First-principles data

PBE+D3(BJ) gives ordered TiS1.5Se0.5 [P3m1, no. 156] a volume per atom of 19.1 Å³/atom. MEAM (force field) gives rock-salt titanium mononitride [Fm-3m, no. 225] (-1.5% biaxial strain in the (001) plane) a lowest zone-centre optic mode frequency (negative when imaginary) of 431.6 cm-1.